Within r2SCAN, the (101) surface of La3W2N6 (space group I4/mmm) (3.9 Å film) is found to have a work function Φ of 2.18 eV.

Within r2SCAN, the trigonal PdAuCuSn2(11-20) surface (space group No. 156) (8.8 Å thick) is found to have a work function Φ of 4.54 eV.

Within HSE06+D3(BJ), a sheet of NbPtS2Se2 (space group Pm) (5 layers) (remark: doubtful) is found to have a work function Φ of 5.13 eV.

Within r2SCAN, the tetragonal W6Mo(100) surface (space group No. 139) (4.7 Å thick) (remark: doubtful: the cells may differ in a second way, such as a distortion that only some of them made, so their differences needn't come from the stated change) is found to have a work function Φ of 4.08 eV.

Within r2SCAN, the (11-20) surface of Cr4GeC2As (space group P-6m2) (4.4 Å film) (remark: doubtful) is found to have a work function Φ of 4.48 eV.

A (10-10) film of ZrAuIn (thickness: approx. 12 Å, indexing: ordered cell, substitution: Ag for outermost Au) was studied in HSE06, where its work function Φ equals 3.87 eV.

Within HLE16, the beta-Co2As2O7(110) surface (9.9 Å thick) is found to have a work function Φ of 7.96 eV.

Within HSE06, the hexagonal Ti6ZnAs2(10-10) surface (space group No. 189) (5.9 Å thick) is found to have a work function Φ of 3.89 eV.

A phosphorus substitutional on sulfur (site 1 of 3) in a sheet of ordered ZrS1.5Se0.5 (site fraction 1/18) was studied in r2SCAN+D3(BJ)-ATM, where its work function Φ equals 6.59 eV.

Within PBEsol, a (110) film of WIr3Co2 (about 8 Å thick (on the ordered crystal's own axes), with Ni for the outermost Co) is found to have a work function Φ of 4.95 eV.

The (110) surface of Pt5Au (space group P4/mmm) (7.9 Å film) was studied in HSE06, where its work function Φ equals 5.63 eV.

The (110) surface of Ti5Co4Cu (space group P4/mmm) (8.3 Å film) was studied in r2SCAN+rVV10 (remark: doubtful), where its work function Φ equals 4.16 eV.